Compound	Symmetry	Method	Mean atomic volume [Å3/atom]
Al₂B₄SbPAs₄	Cm	r²SCAN+rVV10	17